Computed values

LiTaO3 (space group P4/mbm) | GGA-PBE | energy relative to the R3c structure 90.84 meV/atom
zinc metastannate (ZnSnO3) (space group Pnma) | rigid-ion Morse (force field) | energy relative to the R3c structure 57.13 meV/atom